First-principles data

SrCu4BiP2 [P4/mmm] by r²SCAN → wavelength (dip in reflectance) 510 nm, reflectance (dip in reflectance) 33 %